Q: What does r2SCAN+rVV10 give for the reaction O-H* + Hf(NMe2)4 → O-Hf(NMe2)3* + HNMe2 (Hf(NMe2)4 = tetrakis(dimethylamido)hafnium) at a full inhibitor layer of trimethoxy(propyl)silane (bound by Si(nPr)(OMe)3 + H* → SiC5H13O2* + CH4O; 2.8 per nm²) on a-SiO2 with a surface OH coverage of 4.1 per nm² (simulation cell cross-section 1.45 nm²) (remark: not checked against measurements; one patch of a glass that a learned potential made; the slab has a lower form)?
A: The energy of the separated products relative to the separated reactants is 0.33 eV.

Task: estimate the rev-vdW-DF2 result for the reaction cyclo[C(CHCH)CHCHCHCH]* + O* → cyclo[C(CHCH)CCHCHCH]* + OH* on Ir(211) (remark: not checked against measurements).
Answer: energy change of the surface reaction, each species adsorbed on its own 0.02 eV

Q: What does RPBE//rev-vdW-DF2 give for loss of the cyclo-CH2CHCHCHCHCH ligand from Ru(cyclo-CH2CHCHCHCHCH)(C6H6)* to the Ru(10-15) surface, leaving Ru(C6H6)* (remark: this method puts whole depositions too far uphill)?
A: The energy change of the surface reaction, each species adsorbed on its own is -0.80 eV.

Q: What does r2SCAN+rVV10//rev-vdW-DF2 give for the dissociation of adsorbed W(CO)5 into adsorbed W(CO)4 and CO on the Si-terminated (112) surface of tetragonal WSi2 (remark: this method puts whole depositions too far uphill)?
A: The energy change of the surface reaction, each species adsorbed on its own is -0.35 eV.

Q: What does r2SCAN+rVV10//rev-vdW-DF2 give for the elementary step BH3* + Cl* → BH2* + HCl* on Co(0001) (remark: not checked against measurements)?
A: The energy change of the surface reaction, each species adsorbed on its own is 2.26 eV.

Task: estimate the RPBE//rev-vdW-DF2 result for the dissociation of adsorbed Ti(C2H5)F3 into adsorbed TiF3 and C2H5 on the Al-terminated Al3Ti(110) surface (remark: this method puts whole depositions too far uphill).
Answer: energy change of the surface reaction, each species adsorbed on its own 0.37 eV

Q: What does RPBE//r2SCAN+rVV10 give for the etch step (*Si)3Si• + F2(g) → (*Si)3SiF + F(g) (the dangling bond taking F from F2) on Si(111):H (1 H per top Si) (supercell cross-section 1.15 nm²) (remark: not checked against measurements; other bonds change too)?
A: The energy of the separated products relative to the separated reactants is -3.64 eV, the ΔE_rxn from isolated reactants to adsorbed products (before desorption) is -6.61 eV and the E_des of the gaseous product is 2.96 eV.

Q: What does RPBE//rev-vdW-DF2 give for N(CH3)2* + N2H4* -> HN(CH3)2* + NH2NH* on N/Ti-terminated TiN (100) (remark: not checked against measurements)?
A: The energy change of the surface reaction, each species adsorbed on its own is -0.25 eV.

Q: What does rev-vdW-DF2 give for the elementary step Al(CH3CH(CH2)CH3)3Cl* → Al(CH3CH(CH2)CH3)3* + Cl* over the Al-terminated (110) surface of γ-TiAl (remark: this method puts whole depositions too far uphill)?
A: The energy change of the surface reaction, each species adsorbed on its own is 0.20 eV.

Q: What does r2SCAN+rVV10//rev-vdW-DF2 give for AlCl2* → AlCl* + Cl* on Al/Co-terminated CoAl(110) (remark: this method puts whole depositions too far uphill; the slab's lower magnetic state isn't used)?
A: The energy change of the surface reaction, each species adsorbed on its own is -0.38 eV.

Task: estimate the r2SCAN+rVV10//rev-vdW-DF2 result for the reaction AlH(N(CH3)2)* → Al(N(CH3)2)* + H* on Mo(110) (remark: this method puts whole depositions too far uphill; a bond is so stretched that an adsorbate may be little more than its pieces).
Answer: energy change of the surface reaction, each species adsorbed on its own -0.27 eV

Q: What does r2SCAN+rVV10//rev-vdW-DF2 give for the dissociation of adsorbed SiI into adsorbed I and adsorbed Si on the Si-terminated NiSi2(111) surface (remark: not checked against measurements)?
A: The energy change of the surface reaction, each species adsorbed on its own is -0.44 eV.